We ran optB88-vdW on Ti replacing Y (next to 3 Ca, 12 Mg and 1 Y) in trigonal CaMg8Y3 (space group P3m1) (1 in 9) (remark: doubtful: it includes the strain energy of another functional's geometry) and found that its ΔE_sub is 1.77 eV.
When Co substituting for Fe in Zr3Fe (space group P4/mmm) (1 in 8) is calculated with hybrid DFT (HSE06) (remark: doubtful: it includes the strain energy of another functional's geometry), the ΔE_sub is -1.26 eV.
We ran r2SCAN+D4 on Sr substituting for Ba in BaZnP2O7 (space group P-1) (1 in 4) (remark: doubtful: it includes the strain energy of another functional's geometry) and found that its ΔE_sub is 0.22 eV.
When In replacing Si in orthorhombic MgCu2SiS2Se2 (space group Fmm2) (1 in 4) is calculated with optPBE-vdW (remark: doubtful: it includes the strain energy of another functional's geometry), the ΔE_sub is 0.37 eV.
We ran r2SCAN+rVV10 on Ag substituting for Ru in Ba3ZrRu2O9 (space group P63/mmc) (1 in 4) and found that its ΔE_sub is 4.08 eV.
When Mo replacing Cu in rhombohedral beta-CuCNS (1 in 8) is calculated with MS0 (remark: doubtful: it includes the strain energy of another functional's geometry), the ΔE_sub is 3.33 eV.
We ran hybrid DFT (HSE06) on Ni replacing Cu in tetragonal AgCuHgGeS4 (space group I-4) (1 in 4) (remark: doubtful: it includes the strain energy of another functional's geometry) and found that its ΔE_sub is 0.04 eV.
We ran hybrid DFT (HSE06) on Ti replacing Hf in cubic HfFeZn4 (space group F-43m) (1 in 4) (remark: doubtful: it includes the strain energy of another functional's geometry) and found that its ΔE_sub is 0.51 eV.